| Formula | Case | Functional | Remark | Principal ³¹P hyperfine value (smallest in size) [MHz] | Principal ³¹P hyperfine value (middle in size) [MHz] | Principal ³¹P hyperfine value (largest in size) [MHz] |
|---|---|---|---|---|---|---|
| zinc-blende indium phosphide | H–O defect pair (H(i)–O(P)), charge +1, spin 1/2, about C3v symmetry, nucleus: P with 4 In at 2.55 to 2.59 Å, 4.11 Å from the atom with the most spin, mean of 6 alike | HSE06 | this charge is never the stable one; the isotropic part lacks core polarization | 0.06 | -0.06 | 8.70 |